First-principles data

We ran optPBE-vdW on FeNiLi₂ in No. 99 and found that its E_form is 0.10 eV/atom. We ran DFT (r2SCAN) on Al₈P₂As₄BiSb in No. 121 and found that its E_form is -0.49 eV/atom. When Ni₆PtPd in No. 8 is calculated with hybrid DFT (HSE06) (remark: doubtful: it includes the strain energy of another functional's geometry), the E_form is -0.21 eV/atom. We ran DFT (r2SCAN) on Y₄S₃O₄ in No. 38 and found that its E_form is -3.22 eV/atom. When Sc₂AlSi₂ in No. 71 is calculated with hybrid DFT (HSE06), the E_form is -0.76 eV/atom. When SrFe7O12 in Im-3 is calculated with DFT-PBEsol, the E_form is -1.46 eV/atom. We ran TM on ThCu₂P₂ in No. 164 and found that its E_form is -0.76 eV/atom. We ran rSCAN on Cu2CdSiSe4 in I-42m (remark: doubtful: it includes the strain energy of another functional's geometry) and found that its E_form is -0.47 eV/atom. When BaPbGa₄O₈ in No. 6 is calculated with DFT-PBEsol, the E_form is -2.02 eV/atom. When CdZn₃S₃Se in No. 156 is calculated with WC, the E_form is -0.70 eV/atom. We ran r2SCAN+D3(BJ) on TaNbWS6 in Cm and found that its E_form is -1.08 eV/atom. We ran rev-vdW-DF2 on a sheet of Sc2Sb2STe5 (remark: doubtful: it includes the strain energy of another functional's geometry) and found that its E_form is -0.70 eV/atom. When SrAuAs in No. 194 is calculated with r2SCAN+rVV10 (remark: doubtful: it includes the strain energy of another functional's geometry), the E_form is -1.06 eV/atom. We ran hybrid DFT (HSE06) on TaPt₄Ni₄ in No. 139 (remark: doubtful) and found that its E_form is -0.45 eV/atom. When AlScPt₂Ga₂ in No. 164 is calculated with RPA@r2SCAN, the E_form is -0.84 eV/atom. We ran vdW-DF-cx on Mn₅Si₂Al in No. 139 (remark: doubtful: it includes the strain energy of another functional's geometry) and found that its E_form is -0.26 eV/atom.